{"compound": "Ba-doped polar orthorhombic Hf0.5Zr0.5O2 (Pca2₁) with Ba on 6.25% of cation sites and charge-compensating vacancies on 3.12% of O sites", "system": "zero stress, single Hf15Zr15Ba2O62 SQS, single domain, axis 1 ∥ long axis, axis 3 ∥ P (fluorite reference)", "method": "DFT-r2SCAN", "remark": "not checked against measurements", "elastic constant C44 [GPa]": 85, "elastic constant C55 [GPa]": 73, "elastic constant C66 [GPa]": 99}
{"compound": "ZrO2 (polar orthorhombic, No. 29) doped with Y and Ta on 12.5% and 12.5% of the cation sites respectively", "system": "zero stress, single Zr24Y4Ta4O64 SQS, single domain, axis 1 ∥ long axis, axis 3 ∥ P (fluorite reference)", "method": "r²SCAN+rVV10", "remark": "not checked against measurements", "elastic constant C44 [GPa]": 84, "elastic constant C55 [GPa]": 82, "elastic constant C66 [GPa]": 120}
{"compound": "Pca2_1 Hf0.5Zr0.5O2:Ge with 6.25% Ge on the cation sublattice and 1.56% uncompensated O vacancies on the O sublattice", "system": "zero stress, single Hf15Zr15Ge2O63 SQS, single domain, axis 1 ∥ long axis, axis 3 ∥ P (fluorite reference)", "method": "DFT-HSE06", "remark": "not checked against measurements", "elastic constant C44 [GPa]": 83, "elastic constant C55 [GPa]": 69, "elastic constant C66 [GPa]": 107}
{"compound": "polar orthorhombic (Pca21) ZrO2 with Ce on 6.25% of the cation sites", "system": "stress-free, one quasi-random Zr30Ce2O64 cell, single domain, axis 1 the long one and 3 along the polarization as counted from fluorite", "method": "DFT-HSE06", "remark": "not checked against measurements", "elastic constant C44 [GPa]": 87, "elastic constant C55 [GPa]": 77, "elastic constant C66 [GPa]": 115}
{"compound": "Al-doped polar orthorhombic ZrO2 (Pca2₁) with Al on 6.25% of cation sites and charge-compensating vacancies on 1.56% of O sites", "system": "(111) film with ε_xx = ε_yy = -1% in the film plane, one quasirandom Zr30Al2O63 supercell, monodomain, index 1 for the long axis, index 3 for the polarization direction relative to fluorite", "method": "DFT-r2SCAN", "remark": "not checked against measurements; the polar phase is strongly distorted", "elastic constant C44 [GPa]": 67, "elastic constant C55 [GPa]": 33, "elastic constant C66 [GPa]": 71}
{"compound": "Sr-doped polar orthorhombic HfO2 (Pca2₁) with Sr on 3.12% of cation sites and charge-compensating vacancies on 1.56% of O sites", "system": "(111) film with ε_xx = ε_yy = 0% in the film plane, one quasirandom Hf31SrO63 supercell, monodomain, index 1 for the long axis, index 3 for the polarization direction relative to fluorite", "method": "DFT-PBEsol", "remark": "not checked against measurements", "elastic constant C44 [GPa]": 87, "elastic constant C55 [GPa]": 84, "elastic constant C66 [GPa]": 119}
{"compound": "ZrO2 (polar orthorhombic, No. 29) doped with Mg and Ta on 3.12% and 6.25% of the cation sites respectively", "system": "zero stress, single Zr29Ta2MgO64 SQS, single domain, axis 1 ∥ long axis, axis 3 ∥ P (fluorite reference)", "method": "DFT-HSE06", "remark": "not checked against measurements", "elastic constant C44 [GPa]": 88, "elastic constant C55 [GPa]": 78, "elastic constant C66 [GPa]": 117}
{"compound": "Gd-doped polar orthorhombic HfO2 (Pca2₁) with Gd on 12.5% of cation sites and charge-compensating vacancies on 3.12% of O sites", "system": "(001) film with ε_xx = ε_yy = +2% in the film plane, one quasirandom Hf28Gd4O62 supercell, monodomain, index 1 for the long axis, index 3 for the polarization direction relative to fluorite", "method": "DFT (LDA)", "remark": "not checked against measurements", "elastic constant C44 [GPa]": 77, "elastic constant C55 [GPa]": 63, "elastic constant C66 [GPa]": 96}
{"compound": "vacancy-compensated 12.5 cation% Y-doped ZrO2 in the polar Pca21 structure (3.12% of O sites vacant, dopants grouped on neighbouring cation sites)", "system": "0 GPa, relaxed Zr28Y4O62 supercell, single domain, 1-axis on the long axis, 3-axis on the polarization vector as defined from cubic fluorite", "method": "DFT-HSE06", "remark": "not checked against measurements; the polar phase is strongly distorted", "elastic constant C44 [GPa]": 70, "elastic constant C55 [GPa]": 58, "elastic constant C66 [GPa]": 87}
{"compound": "Sc-doped polar orthorhombic Hf0.5Zr0.5O2 (Pca2₁) with Sc on 12.5% of cation sites and charge-compensating vacancies on 3.12% of O sites", "system": "(001) film with ε_xx = ε_yy = +2% in the film plane, one quasirandom Hf14Zr14Sc4O62 supercell, monodomain, index 1 for the long axis, index 3 for the polarization direction relative to fluorite", "method": "DFT-PBEsol", "remark": "not checked against measurements", "elastic constant C44 [GPa]": 67, "elastic constant C55 [GPa]": 39, "elastic constant C66 [GPa]": 74}
{"compound": "Yb-doped polar orthorhombic HfO2 (Pca2₁) with Yb on 12.5% of cation sites and charge-compensating vacancies on 3.12% of O sites", "system": "zero stress, single Hf28Yb4O62 SQS, single domain, axis 1 ∥ long axis, axis 3 ∥ P (fluorite reference)", "method": "DFT-HSE06", "remark": "not checked against measurements", "elastic constant C44 [GPa]": 80, "elastic constant C55 [GPa]": 60, "elastic constant C66 [GPa]": 104}
{"compound": "Mg-doped polar orthorhombic Hf0.5Zr0.5O2 (Pca2₁) with Mg on 6.25% of cation sites and charge-compensating vacancies on 3.12% of O sites", "system": "(001) film with ε_xx = ε_yy = +2% in the film plane, one quasirandom Hf15Zr15Mg2O62 supercell, monodomain, index 1 for the long axis, index 3 for the polarization direction relative to fluorite", "method": "DFT-r2SCAN", "remark": "not checked against measurements", "elastic constant C44 [GPa]": 71, "elastic constant C55 [GPa]": 56, "elastic constant C66 [GPa]": 82}
{"compound": "polar orthorhombic (Pca21) HfO2 with La on 6.25% of the cation sites and Nb on 6.25% of the cation sites", "system": "stress-free, one quasi-random Hf28La2Nb2O64 cell, single domain, axis 1 the long one and 3 along the polarization as counted from fluorite", "method": "r²SCAN+rVV10", "remark": "not checked against measurements", "elastic constant C44 [GPa]": 92, "elastic constant C55 [GPa]": 88, "elastic constant C66 [GPa]": 128}
{"compound": "Ga-doped polar orthorhombic Hf0.5Zr0.5O2 (Pca2₁) with Ga on 6.25% of cation sites and charge-compensating vacancies on 1.56% of O sites", "system": "(001) film with ε_xx = ε_yy = +1% in the film plane, one quasirandom Hf15Zr15Ga2O63 supercell, monodomain, index 1 for the long axis, index 3 for the polarization direction relative to fluorite", "method": "DFT-PBEsol", "remark": "not checked against measurements", "elastic constant C44 [GPa]": 70, "elastic constant C55 [GPa]": 57, "elastic constant C66 [GPa]": 92}
{"compound": "Sc-doped polar orthorhombic HfO2 (Pca2₁) with Sc on 6.25% of cation sites and charge-compensating vacancies on 1.56% of O sites", "system": "(111) film with ε_xx = ε_yy = -2% in the film plane, one quasirandom Hf30Sc2O63 supercell, monodomain, index 1 for the long axis, index 3 for the polarization direction relative to fluorite", "method": "r²SCAN+rVV10", "remark": "not checked against measurements", "elastic constant C44 [GPa]": 95, "elastic constant C55 [GPa]": 100, "elastic constant C66 [GPa]": 138}
{"compound": "polar orthorhombic (Pca21) HfO2 with Ba on 3.12% of the cation sites and compensating vacancies on 1.56% of the O sites", "system": "(001) film at +2% biaxial strain, one quasi-random Hf31BaO63 cell, single domain, axis 1 the long one and 3 along the polarization as counted from fluorite", "method": "DFT-PBEsol", "remark": "not checked against measurements", "elastic constant C44 [GPa]": 81, "elastic constant C55 [GPa]": 63, "elastic constant C66 [GPa]": 97}